DFT results

An oxygen divacancy (V_O–V_O) in hexagonal La2O3 (P-3m1, no. 164) (charge -2, spin 1, on the O site with 6 La at a mean 2.73 Å and the O site with 4 La at a mean 2.39 Å, about Cs symmetry, nucleus: La with 6 O at 2.34 to 2.73 Å, 6.73 Å from the atom with the most spin, mean of 2 alike) was studied in r²SCAN on HSE06 geometries (remark: hardly checked against measurements for such a metal; the orbital term is left out, and may be large; the isotropic part lacks core polarization), where its A_iso(¹³⁹La) equals 9.63 MHz and its anisotropic HF constant b of ¹³⁹La (defined by A∥ = a + 2b) equals 0.73 MHz.